DFT results

DFT (r2SCAN) predicts that MgAg2Ga2 [#139] has a silver 4d occupation number per atom of 9.8, an occupied Ag 4d band center relative to the Fermi level of -5.42 eV, a gallium 4s occupation number per atom of 1.2, an occupied Ga 4s band center relative to the Fermi level of -6.41 eV, a gallium 4p occupation number per atom of 2.4 and an occupied Ga 4p band center relative to the Fermi level of -3.79 eV.